Simulation summary

- amorphous HfSiO4 with a crystalline Nb3W overlayer, with 2 interfacial O atoms per nm²: r2SCAN meta-GGA (remark: a learned potential made the glass; this method failed its lab check) effective work function 4.248 eV
- interface of Si1−xGex (x = 0.15625) with Si, (110) orientation, at the in-plane lattice constant of Si: HSE06 + spin-orbit coupling electron barrier from the first layer into the second -0.041 eV, hole barrier from the first layer into the second 0.171 eV, theoretical first layer's gap 0.993 eV, theoretical second layer's gap 1.123 eV